{"compound": "cubic GaAs", "space_group": "F-43m, #216", "system": "(111) CTB, rotational twin, 3% compressive strain normal to the plane, including the work against the corresponding constant stress", "method": "HSE06 on r2SCAN geometries", "fault-induced potential step ΔV (electron potential energy), crossing towards the cation face [eV]": 0.002}
{"compound": "β-Si3N4", "system": "substitutional Ta impurity at the Si site (Ta_Si), spin state with total moment 1 μB for defect charge -2 and 0 μB for defect charge -3", "method": "r²SCAN", "remark": "one vibration describes it poorly; such values missed their lab check", "Huang–Rhys factor on the q = -2 potential energy surface, starting from the q = -3 structure": 30, "effective harmonic phonon energy of the q = -2 potential energy curve in the -2/-3 configuration coordinate diagram [meV]": 47, "Huang–Rhys factor on the q = -3 potential energy surface, starting from the q = -2 structure": 30, "effective harmonic phonon energy of the q = -3 potential energy curve in the -2/-3 configuration coordinate diagram [meV]": 40, "emission linewidth at 0 K for hole capture by the -3 charge state [eV]": 0.43}
{"compound": "gallium-doped wurtzite Al0.67Sc0.33N (50% of cation sites)", "system": "0 GPa, Ga24Sc16Al8N48 quasirandom supercell, single configuration", "method": "HSE06", "open-circuit LA velocity along c, v_L^D [km s⁻¹]": 7.53}
{"compound": "tetragonal WSi2", "space_group": "I4/mmm, #139", "system": "freestanding 1.82 nm thick membrane with (110) surface orientation, made, d = 8 ML, current parallel to [1-10], T = 300 K", "method": "RPBE on rescaled r2SCAN geometries", "remark": "not checked against measurements", "ballistic Landauer conductance per unit width at μ − E_F = -0.2 eV [G₀/nm]": 8.70, "ballistic Landauer conductance per unit width at μ − E_F = -0.1 eV [G₀/nm]": 8.27, "ballistic Landauer conductance per unit width at μ − E_F = +0.1 eV [G₀/nm]": 9.01, "ballistic Landauer conductance per unit width at μ − E_F = +0.2 eV [G₀/nm]": 8.49}
{"compound": "tetragonal Ti2Ag", "space_group": "I4/mmm, #139", "system": "DFT-r2SCAN optimised crystal structure", "method": "PBEsol + Boltzmann transport with a constant mean free path", "remark": "the same calculation in r2SCAN missed its lab check", "ordinary low-field Hall coefficient R_H for B ∥ a at 295 K (negative for electrons) [×10⁻¹⁰ m³/C]": 0.892, "low-field ordinary Hall coefficient R_H at 295 K for B ∥ c [×10⁻¹⁰ m³/C]": 1.31, "ordinary Hall coefficient R_0 in the weak-field limit at 295 K, averaged over directions (negative for electron-like carriers) [×10⁻¹⁰ m³/C]": 1.03}
{"compound": "Ta(HBr)(NH2)Br3 adsorbate on an ε-TaN(10-11) slab with N termination", "method": "r2SCAN+rVV10//rev-vdW-DF2", "remark": "the same calculation in rev-vdW-DF2 missed its lab check", "ΔE_f [Ta(s), HBr(g), NH3(g), H2(g) reference] [eV]": -7.76}
{"compound": "gaseous InBr3(NHMe2)", "system": "name: tribromo(dimethylamine)indium", "method": "binary-encounter-Bethe (BEB) theory on Hartree-Fock orbitals with an ωB97M-V threshold", "remark": "not checked against measurements", "total electron impact ionisation cross-section at 12 eV [Å²]": 1.29, "total electron impact ionisation cross-section at 15 eV [Å²]": 4.61, "total electron impact ionisation cross-section at 20 eV [Å²]": 9.93, "total electron impact ionisation cross-section at 30 eV [Å²]": 16.8, "total electron impact ionisation cross-section at 50 eV [Å²]": 22.2, "total electron impact ionisation cross-section at 70 eV [Å²]": 23.0}
{"compound": "clean (010)-oriented NiSi surface (Pnma convention, b shorter than a and c)", "system": "surface Ni atom (bonded to 4 Si, and to I of the adsorbate; 0.1 Å above the adsorbate-free surface's top heavy atom) beside reacted SiH2I2 (split into SiH2 (on Ni and Si), I (on Ni) and I (on Si)), 0.89 nm⁻² coverage", "method": "RPBE ΔSCF on r2SCAN+rVV10 geometries", "remark": "its lab check passed, but had no case like this; the thin slab distorts; the surface is metastable, as it has a lower form; other products may be lower", "Ni 2p3/2 CLS relative to the substrate component [eV]": -0.80}
{"compound": "the gas-phase dissociative electron attachment e⁻ + Cu(acac)(C2H4) → Cu(C2H4) + acac⁻", "system": "acac: acetylacetonato", "method": "PBE0-D3(BJ)//ωB97X-D3(BJ)", "remark": "not checked against measurements", "E_th (thermochemical, 0 K) [eV]": 1.96}
{"compound": "gaseous ZnO", "system": "name: zinc monoxide", "method": "B2GP-PLYP-D3(BJ)//ωB97X-D3(BJ)", "remark": "not checked against measurements; spin-contaminated; not a one-electron transition, so may not be a spectrum's first strong band; the neutral has a lower form", "IE_v [eV]": 8.98}
{"compound": "Nb–O bond cleavage in NbO(OH)2-ONbO(OH)2 (a cluster model of Nb2O5) by F⁻ in aqueous solution", "system": "3 added explicit waters, c(etchant) = 1 mol/L, via initial addition of the new group to the metal", "method": "r2SCAN-D4/SMD//B3LYP-D4", "remark": "this method missed its lab check; includes the metal's uptake of water; the metal may hold too few waters; forms with a further bridge, which can be much lower, were left out", "Gibbs energy change ΔG for forming the prereaction complex from the separated reactants at 25 °C [kJ mol⁻¹]": -12.8, "ΔG_TS1 relative to the sum of the isolated reactants (Nb–F bond making, T = 25 °C) [kJ mol⁻¹]": -1.7, "relative free energy of the pre-cleavage intermediate carrying a new non-aqua ligand on the metal (25 °C, sum of isolated reactants set to zero) [kJ mol⁻¹]": -45.9, "Gibbs energy of the Nb–O cleavage transition state (TS2) at 25 °C measured from the reactants at infinite separation [kJ mol⁻¹]": -1.1, "Gibbs free energy of the product complex relative to the separated reactants at 25 °C [kJ mol⁻¹]": -17.9}
{"compound": "the reaction Ti(NH3)CpCl2* → Ti(NH2)CpCl2* + H* on N/Ti-terminated TiN(100)", "method": "rev-vdW-DF2", "remark": "this method missed its lab check", "activation energy (E_a) relative to the adsorbed reactant state [eV]": 0.83}
{"compound": "cubic Pt", "space_group": "Fm-3m, #225", "system": "(111) cleavage through a layer of interstitial H, hydrogen sheet concentration 3.72/nm², equivalent to 1 in every 4 primitive planar cells, neutral supercell, split at an interlayer distance of 2.27 Å", "method": "r2SCAN+rVV10 on r2SCAN geometries", "relaxed ΔW_sep per H atom (bulk-to-surface E_seg, negative if embrittling) [eV]": -1.21, "relative shift of the relaxed separation work from the pure-crystal value [%]": -17.1}
{"compound": "HfZrO4", "space_group": "Pc", "system": "Cu on Hf's site, net spin 1 μB at charge -2 and 0 μB at charge -3", "method": "DD-r2SCAN", "remark": "the host also self-traps holes; such values missed their lab check", "vertical PL energy, valence band hole captured by the defect at q = -3 [eV]": 3.17, "vertical absorption energy for exciting a valence band electron to the defect at charge -2 [eV]": 5.59}
{"compound": "polar orthorhombic (Pca21) ZrO2 with La on 6.25% of the cation sites and W on 3.12% of the cation sites", "system": "0 GPa, Zr29La2WO64 quasirandom supercell, single configuration", "method": "PBEsol", "mean strain-clamped static permittivity, electronic plus ionic": 28.8, "static dielectric constant along the long a axis at fixed strain": 24.1, "ε_22(0), electronic plus ionic, at fixed strain": 31.9, "static dielectric constant along the polar c axis at fixed strain": 30.2}
{"compound": "hydrolytic cleavage of the Ge-Ge bond of GeH2F-GeH3 in liquid water (cluster model for Ge)", "system": "associative pathway in pure water, 3 extra explicit H2O", "method": "ωB97M-V/SMD//B3LYP-D4", "remark": "this method missed its lab check", "E_el(reactant complex) − E_el(separated reactants) [kJ mol⁻¹]": -25.3, "ΔE_elec of TS1 (Ge–O formation, 2 H transfers) vs. separated reactants [kJ mol⁻¹]": 42.6, "electronic energy of INT1 (adduct) relative to the isolated reactants [kJ mol⁻¹]": 40.8, "second-transition-state electronic energy ΔE measured from the isolated reactants (Ge–Ge bond scission) [kJ mol⁻¹]": 106.4, "ΔE_elec of INT2 (bond broken, new group on the center) vs. separated reactants [kJ mol⁻¹]": 100.3, "electronic energy of the hydrogen-transfer transition state (TS3) referenced to the infinitely separated reactants [kJ mol⁻¹]": 103.0}
{"compound": "germanium (001) (clean, 2x1 reconstruction)", "system": "band of the rock of SiH2 bonded to Ge and Si (mixed with the rock of SiH3 bonded to Si; one mode per cell) at the reacting site after the step Si2H6(g) → Si2H5* + H* (at neighbouring atoms of two dimers in one row (bare Ge and bare Ge)), 2.6 nm² supercell", "method": "PBEsol", "remark": "not checked against measurements; the product may have lower forms", "IR intensity per cell with the field normal to the surface [km/mol]": 0.1}
{"compound": "isolated neutral Pd–Pt atom pair", "system": "head-on approach along the lowest potential curve found, at the stated c.m. energy", "method": "scalar-relativistic r2SCAN", "remark": "not checked against measurements", "minimum approach distance at an energy of 300 eV [angstrom]": 0.973, "minimum approach distance at an energy of 1000 eV [angstrom]": 0.740, "minimum approach distance at an energy of 3000 eV [angstrom]": 0.545}
{"compound": "the gas-phase dissociative electron attachment e⁻ + GaH(NH2)2 → GaH(NH2) + NH2⁻", "method": "r2SCAN-D4//ωB97X-D3(BJ)", "remark": "not checked against measurements", "E_th (thermochemical, 0 K) [eV]": 3.12}
{"compound": "4H-SiC", "space_group": "P63mc, #186", "system": "B–vacancy defect pair (B_Si–V_Si), hh configuration (hexagonal Si site + hexagonal Si site), total magnetic moment 1 μB for q = 0 and 0 μB for q = -1", "method": "HSE06", "remark": "the same atoms are lower as another defect; may be a broken-symmetry spin state; the spin is unsure; such barriers missed their lab check, and real ones can be far lower", "Marcus electron-capture barrier, q = 0 [eV]": 1.12, "Marcus activation energy for hole capture by the defect in charge state -1 [eV]": 0.11}
{"compound": "SiH4 on hydroxylated h-La2O3(0001) (10.0 OH/nm²)", "system": "not dissociated, surface concentration 0.83E14 cm-2", "method": "HSE06-D3//r2SCAN+rVV10", "remark": "not checked against measurements; one of several forms of this termination; the surface is metastable, as it has a lower form", "adsorption energy (negative if bound) [eV]": -0.56}
{"compound": "gaseous Al(CH3CH(CH2)CH3)Cl2", "system": "10 Pa in a N2 background of 100 Pa", "method": "unimolecular rate theory on PBE0-D3(BJ)", "remark": "the same calculation in ωB97M-V missed its lab check on main-group rates", "log10 of the total unimolecular decomposition rate constant in s⁻¹ at 100 °C, one-step channels": -3.9, "log10 of the total unimolecular decomposition rate constant in s⁻¹ at 200 °C, one-step channels": -0.5, "log10 of the total unimolecular decomposition rate constant in s⁻¹ at 300 °C, one-step channels": 1.8, "log10 of the total unimolecular decomposition rate constant in s⁻¹ at 400 °C, one-step channels": 3.4, "temperature at which the total single-step unimolecular decomposition rate constant reaches 0.01 s⁻¹ [°C]": 150}
{"compound": "amorphous Ga-Zn oxide (Ga:Zn = 5:1)", "system": "O atom (bonded to 3 Ga at 1.84 to 1.93 Å) (the lower in coupling of 2 such), defect-free, quenched sample 2", "method": "LAK on r2SCAN geometries", "remark": "such values missed their lab check; a learned potential made the glass", "¹⁷O C_Q [MHz]": 4.57}
{"compound": "cubic ZrN", "space_group": "Fm-3m, #225", "system": "substitutional Li impurity at the Zr site (Li_Zr), chemical potentials bounded by the elemental phases or spontaneous vacancy formation, competing compounds not considered", "method": "optB86b-vdW on r2SCAN geometries", "remark": "not checked against measurements", "E_sol(Li), Zr-rich, μ_Li = E_bulk(Li) [eV]": 1.00, "E_sol(Li), N-rich, μ_Li = E_bulk(Li) [eV]": -1.82}
{"compound": "the gas-phase reaction BH2(NHMe) → BH + MeNH2", "method": "PBE0-D3(BJ)", "remark": "not checked against measurements; the saddle lies below the separated products", "single-step barrier height in enthalpy at 298 K [kJ mol⁻¹]": 440.9, "entropy of activation at 298 K and 1 bar (one step) [J/(mol K)]": 3}
{"compound": "monoclinic HfO2", "space_group": "P21/c, #14", "system": "C interstitial defect (C_i), overall spin moment 0 μB when the defect charge is +4, 1 μB when it is +3, metastable arrangement when it is +3", "method": "HISS", "remark": "one charge is never the lowest (negative U); the carrier changes its orbital on the way; such barriers missed their lab check, and real ones can be far lower", "Marcus electron-capture barrier, q = +4 [eV]": 0.00}
{"compound": "gas-phase dissociation HfCp2Me⁻ → HfCp2 + CH3⁻", "method": "ωB97M-V//ωB97X-D3(BJ)", "remark": "not checked against measurements; a ground state's spin is unsure; more diffuse functions might bind the anion more", "dissociation energy at 0 K [eV]": 3.34}
{"compound": "bixbyite In2O3", "space_group": "Ia-3, #206", "system": "Mg–vacancy defect pair (Mg_In–V_O), charge +2, spin 1/2, on the In site with 6 O at a mean 2.19 Å, about C1 symmetry, nucleus: O with 1 Mg at 2.03 Å and 2 In at 2.26 to 2.27 Å, with the most spin", "method": "HSE06", "¹⁷O isotropic hyperfine coupling constant [MHz]": -53.5, "b(¹⁷O) in A∥ = a + 2b [MHz]": -96.6, "electric quadrupole interaction constant eQV_zz/h of O-17 [MHz]": -10.4, "EFG asymmetry (V_xx − V_yy)/V_zz": 0.19, "integrated spin magnetization in the atom's Voronoi volume [electrons]": 0.632, "site-projected net spin of s character (PAW sphere) [electrons]": 0.011}
{"compound": "Si–Cl bond scission by HF2⁻(aq) in the SiH(SiH3)2–Cl cluster representing a halogen-etched Si surface", "system": "extra explicit waters: 3, etchant: 1 M, mechanism: associative", "method": "ωB97M-V/SMD//B3LYP-D4", "remark": "this method missed its lab check; the change with temperature is unreliable; rough, as its top isn't a saddle", "effective activation Gibbs energy at 80 °C (maximum rise above the lowest preceding minimum, reactants included) [kJ mol⁻¹]": 37.0, "log10 of the reaction rate per bond in 1/s from the Eyring equation at 80 °C with 1 M etchant": 7.4}
{"compound": "the gas-phase dissociation Ga(tBu)3⁺ → Ga(tBu)2 + tBu⁺", "method": "ωB97M-V//ωB97X-D3(BJ)", "remark": "not checked against measurements", "dissociation energy at 0 K [eV]": 1.93}
{"compound": "(101) surface of α-cristobalite SiO2 with a single-silanol density of 4.9 nm⁻²", "system": "surface O atom (bonded to H and Si, and to Mg of the adsorbate; level with the adsorbate-free surface's top heavy atom) beside the adsorbed product of the step O-H* + MgCp2 → O-Mg(C5H5)* + CpH, 0.61 nm⁻² coverage", "method": "r2SCAN ΔSCF on r2SCAN+rVV10 geometries", "remark": "its lab check passed, but had no case like this; the product may have lower forms", "O 1s XPS binding energy referred to the vacuum level of the surface before adsorption and calibrated to a single measured peak [eV]": 539.70, "O 1s CLS relative to the substrate component [eV]": 1.73, "ΔBE_initial(O 1s) vs. substrate peak [eV]": 1.35, "final-state component of the O 1s CLS (referenced to the substrate line) [eV]": 0.38}
{"compound": "In-Ga-Zn oxide (amorphous, 10:1:1 metal atomic ratio)", "system": "In atom (bonded to 5 O; 2.97 Å from the defect) at an O vacancy holding one H (charge -1; as H on metal; the missing O was bonded to 2 In and 1 Ga; nearest metals Ga at 2.0 Å, In at 2.7 Å, In at 3.0 Å, In at 3.1 Å and In at 3.4 Å)", "method": "LAK on r2SCAN geometries", "remark": "such values missed their lab check, which had only other elements; a learned potential made the glass; it may ionize in a larger cell; metals trap two of the electrons, and in HSE06 such forms are almost never as stable as charge +1; includes a lasting rearrangement of the glass", "¹¹⁵In NQCC (C_Q) [MHz]": 137}